BaSr2LaSe4 (space group P2/m) / r2SCAN+rVV10 / formation energy from the elements -2.31 eV/atom
orthorhombic Sc₂CuTlS₄ (space group Cmcm, orthorhombic) / r2SCAN / effective mass of holes in the b direction 0.50 m_0 / a-axis hole mass mh,a 0.51 m_0 / hole mass parallel to the c-axis 2.3 m_0
orthorhombic calcium zirconate (space group Cmcm, orthorhombic) / r2SCAN / calculated Eg 4.17 eV
Li8Nd7Ge10 (space group Cmmm) / r2SCAN / small-sphere absorption in water over the 400–700 nm range 13 μm²/μm³ / small-sphere absorption in water over the 700–1350 nm range 5.7 μm²/μm³
NpIr2 (space group Fd-3m) / r2SCAN / formation energy from the elements -0.72 eV/atom
TlPuO2(CO3) (space group P63/mmc) / r2SCAN / formation energy from the elements -2.17 eV/atom
cubic Zn₇V (space group Fm3̄m, cubic) / r2SCAN / total magnetic moment per atom 0.00 μ_B/atom
monoclinic SnInSr₂ (space group P2₁/m, monoclinic) / r2SCAN / shear elastic modulus 23.4 GPa / modulus of elasticity in tension 56.8 GPa / Poisson's ratio (μ) 0.21 / crystallographic density Dx 4.76 g/cc / bulk modulus of elasticity 32.9 GPa / elastic anisotropy index Aᵁ 0.25
tetragonal SnAlRu₂ (space group P4/mmm, tetragonal) / r2SCAN / resistivity × MFP, worst axis 12.6 ×10⁻¹⁶ Ω m²
ilmenite-type VCuO₃ (space group R3̄, rhombohedral) / r2SCAN shifted to the HSE06 gap / n∞ 3.74 / ε_inf 14.0 / real refractive index (589 nm) 3.98 / zero-frequency electronic birefringence Δn(0) 0.290 / birefringence at 589 nm 0.325 / threshold energy for direct absorption of 1 per micrometer 1.49 eV
monoclinic ThNa₂Rb₂S₄ (space group C2/m, monoclinic) / HSE06 / calculated Eg 3.58 eV
tetragonal SnYbLa (space group I4/mmm, tetragonal) / r2SCAN / average Bader volume per La atom 27.8 Å^3 / average Bader volume per Yb atom 23.3 Å^3 / average Bader volume per Sn atom 45.8 Å^3
Mg3Ag2Au2 (space group C2/m) / r2SCAN / Vzz at the Ag nucleus -2.06 ×10²¹ V/m² / EFG asymmetry (Ag) 0.12
monoclinic ordered Cs₀.₅Li₀.₅F (space group C2/c, monoclinic) / r2SCAN / m* of holes at 13° from the c-axis 5.5 m_0 / hole effective mass mh* at 13° from the (100) normal 8.4 m_0
hexagonal Zr₃HfMg₃ (space group P6₃/m, hexagonal) / r2SCAN / shear elastic modulus 40.4 GPa / modulus of elasticity in tension 102 GPa / Poisson's ratio (μ) 0.27 / crystallographic density Dx 5.54 g/cc / bulk modulus of elasticity 72.7 GPa / elastic anisotropy index Aᵁ 0.10
Sc3IrZn8 (space group R3m) / r2SCAN / real dielectric function ε1(633 nm) 1.3 / imaginary dielectric function ε2(633 nm) 20
Ti10MnSb5 (space group I422) / r2SCAN / 3d orbital population per Ti atom (occupied states) 3.0 / titanium 3d band centre (filled states only, Fermi level at zero) -1.44 eV / 3d orbital population per Mn atom (occupied states) 5.7 / manganese 3d band centre (filled states only, Fermi level at zero) -2.61 eV / 5s orbital population per Sb atom (occupied states) 1.5 / antimony 5s band centre (filled states only, Fermi level at zero) -10.49 eV
trigonal Ti₂CTe₂ (space group P3̄m1, trigonal) / r2SCAN+rVV10 / volume 18.9 Å³ per atom
tetragonal Rh₃RuHf₄ (space group P4/mmm, tetragonal) / r2SCAN / ε2 at 3 eV excluding the intraband (Drude) term 10 / ε2 at 5 eV excluding the intraband (Drude) term 13
orthorhombic BiEuSr₂Na₃P₂ (space group Amm2, orthorhombic) / r2SCAN+rVV10 / Eu atomic magnetic moment μ(Eu) 6.92 Bohr magnetons / P atomic magnetic moment μ(P) -0.04 Bohr magnetons
V2Ni8Ge (space group C2/m) / r2SCAN / mean net atomic charge of V from Bader analysis 1.09 e / mean net atomic charge of Ni from Bader analysis -0.29 e / mean net atomic charge of Ge from Bader analysis 0.12 e
tetragonal thulium nickel borocarbide (space group I4/mmm, tetragonal) / r2SCAN / spectral reflectance R(λ) at 450 nm 50 % / spectral reflectance R(λ) at 550 nm 49 % / spectral reflectance R(λ) at 633 nm 53 % / spectral reflectance R(λ) at 650 nm 54 %
monoclinic silicon (space group Cm, monoclinic) / r2SCAN / mean net atomic charge of Si from Bader analysis 0.00 e
Zn4InSn (space group F-43m), 119Sn Mössbauer spectrum / r2SCAN / Sn isomer shift relative to CaSnO₃ or SnO₂ 2.91 mm/s / Mössbauer quadrupole splitting of tin 0.00 mm/s
orthorhombic ordered Mg₀.₅Cd₀.₅Se (space group Pmn2₁, orthorhombic) / r2SCAN+rVV10 shifted to the HSE06 gap / n∞ 2.45 / ε_inf 5.98 / real refractive index (589 nm) 2.71 / zero-frequency electronic birefringence Δn(0) 0.167 / birefringence at 589 nm 0.324 / threshold energy for direct absorption of 1 per micrometer 2.15 eV
orthorhombic AlPt₂La (space group Pnma, orthorhombic) / r2SCAN / unscreened free-carrier plasma energy ħω_p 3.26 eV / minimum principal-axis bare plasma energy ħω_p,min 2.95 eV / energy of the lowest plasmon mode 12.27 eV / fraction of incident sunlight absorbed by an opaque specimen 43 % / visible light transmission (VLT) through a 10 nm film 23 % / spectral width of the hyperbolic regime 0.00 eV
orthorhombic Bi₂Ni₃ (space group Ibam, orthorhombic) / r2SCAN / small-sphere absorption in water over the 400–700 nm range 17 μm²/μm³ / small-sphere absorption in water over the 700–1350 nm range 6.2 μm²/μm³
orthorhombic Ni₃La₂Si (space group Fmmm, orthorhombic) / r2SCAN / Vzz at the Si nucleus 1.61 ×10²¹ V/m² / EFG asymmetry (Si) 0.35
orthorhombic Ni₂CoO₅B (space group Pbam, orthorhombic) / r2SCAN+U / Co atomic magnetic moment μ(Co) 0.08 Bohr magnetons
La2Pt4Si3Sb (space group P-4m2) / r2SCAN / real dielectric function ε1(633 nm) -0.37 / imaginary dielectric function ε2(633 nm) 16
tetragonal IrNiSrAs₂ (space group I4̄m2, tetragonal) / r2SCAN / volume 19.4 Å³ per atom
triclinic MoVSrO₆ (space group P1, triclinic) / r2SCAN+U / total magnetic moment per atom 0.11 μ_B/atom